First-principles data

Sn4P3 in R-3m, rhombohedral, r2SCAN-optimized geometry by LAK + Boltzmann transport with a constant mean free path (remark: not checked against measurements) -> transverse orbital magnetoresistance Δρ/ρ (averaged over three axes, with field times mean free path at 100 T nm) 4.2 %, transverse orbital magnetoresistance Δρ/ρ (averaged over three axes, with field times mean free path at 1000 T nm) 78 %, longitudinal orbital magnetoresistance Δρ/ρ (averaged over three axes, with field times mean free path at 100 T nm) 1.9 %, longitudinal orbital magnetoresistance Δρ/ρ (averaged over three axes, with field times mean free path at 1000 T nm) 39 %
free-standing graphene sheet with a six-atom vacancy (one ring), O substituted at its 6 edge sites and one HCl molecule on top by r2SCAN+rVV10 (remark: r2SCAN+rVV10 missed its lab check on the few such cases measured) -> energy relative to the free gas (at the transition state for passing through) 0.46 eV, adsorption energy (in its physisorption well, negative if bound) -0.288 eV, barrier to pass through the sheet from its physisorption well 0.75 eV
BaPt in P63/mmc, hexagonal, r2SCAN-optimized geometry by HSE06 + Boltzmann transport with a constant mean free path (remark: the same calculation in r2SCAN missed its lab check; a component's sign depends on the scattering that is assumed) -> ordinary weak-field Hall coefficient at 295 K (negative if electron-like) (field along a) -13.0 ×10⁻¹⁰ m³/C, ordinary weak-field Hall coefficient at 295 K (negative if electron-like) (field along c) 9.92 ×10⁻¹⁰ m³/C, ordinary weak-field Hall coefficient at 295 K (negative if electron-like) (averaged over directions) -5.38 ×10⁻¹⁰ m³/C
SiH3-H + HO2⁻ reaction (Si–H oxidation in water), 1 M etchant, +3 explicit H2O, multi-step oxidation by LC-ωPBE-D3(BJ)/SMD//B3LYP-D4 (remark: this method missed its lab check; the change with temperature is unreliable) -> log10 of the Eyring rate per bond in s⁻¹ (80 °C, 1 mol/L of etchant) -3.5
amorphous InGaZnO4 (cooled at 270 K/ps), In atom (bonded to 5 O; 3.86 Å from the defect) at an O vacancy (charge 0; the missing O was bonded to 2 In and 1 Ga; nearest metals Ga at 1.7 Å, In at 2.0 Å, In at 2.5 Å, Zn at 2.9 Å and In at 3.0 Å) by r2SCAN meta-GGA (remark: such values missed their lab check, which had only other elements; a learned potential made the glass) -> quadrupole coupling C_Q of ¹¹⁵In 77 MHz, field-gradient asymmetry η 0.88
wurtzite AlN co-doped with Mg (4.17% of cation sites) and Ge (4.17% of cation sites), cell and ions relaxed to zero stress, single Al44Mg2Ge2N48 SQS cell by r2SCAN meta-GGA (remark: the same calculation in r2SCAN+rVV10 missed its lab check) -> electromechanical coupling kt² 6.3 %
wz-Al0.75Sc0.25N with a cation-site Y concentration of 8.33%, (0001) film with εxx = εyy = +1% in the film plane, one Al32Sc12Y4N48 SQS supercell, all dipoles reversed together via the layered hexagonal structure by r2SCAN meta-GGA (remark: not checked against measurements) -> switching barrier 223.3 meV per formula unit, energy of the reversed state relative to the start, with the dopants left in place 13.7 meV per formula unit
non-crystalline Al2SiO5, reaction Si-O + H2O → Si-OH + H-O of one molecule with one Si-O bond, at one 1.61 Å bond picked for a low transition state, with the attacked Si bonded to 4 O, and the leaving O to 1 Si and 1 Al at an angle of 122° to the bond, in the product by r2SCAN+rVV10 (remark: a learned potential made the glass; other bonds change too; the attacked bond doesn't fully break) -> distance from the attacked Si to the leaving O 1.74 Å, distance from the attacked Si to the molecule's O 2.01 Å, distance from the molecule's O to the transferred H 2.12 Å, distance from the leaving O to the transferred H 0.97 Å
Σ = 3 (44-5)/(-2-27)[1-10] asymmetrical tilt boundary in CsCl-type IrAl by RPBE (remark: not checked against measurements) -> work of separation 3.57 J/m²
tetragonal (P42/nmc) ZrO2 with Si on 6.25% of the cation sites, stress-free, one quasi-random Zr30Si2O64 cell by r2SCAN meta-GGA (remark: the same calculation in r2SCAN+rVV10 missed its lab check; the tetragonal cell is distorted, and is tetragonal only on average) -> mean static permittivity (at fixed strain) 48.2, lowest principal static permittivity (at fixed strain) 20.0, middle principal static permittivity (at fixed strain) 49.6, highest principal static permittivity (at fixed strain) 75.1
rutile-phase TiO2 containing 2 Y in place of Ti and 1 vacant O site per 8 formula units, lowest-energy config. found, fully strained (101) epi film on SnO2, SG P1, ideal rutile a, b, c axes by DFT-LDA (remark: not checked against measurements; undoped rutile TiO2 comes out much too soft; includes local shifts around the defects) -> mean polar displacement of Ti along a 0.077 Å, mean polar displacement of Ti along b 0.077 Å, mean polar displacement of Ti along c 0.002 Å, ionic polarization from formal charges 9.3 μC/cm²
Si substituting for Ti at the coincidence interface of C54 TiSi2(001) with Ta-terminated WC-type TaN(0001), one antisite atom per 1.38 nm², matched at 7:19 surface cells, rotated by 4.2°, TaN strained by -1.2% and -1.8%, with a the shortest axis and c the longest by r2SCAN meta-GGA (remark: not checked against measurements; an idealized interface, with no sites tried inside the TaN; the host has moments that may be an artifact; the conductor would break within itself first) -> free-surface segregation energy from a substitutional site in bulk TiSi2 (negative if bound) (antisite atom on the TaN fracture surface) -4.17 eV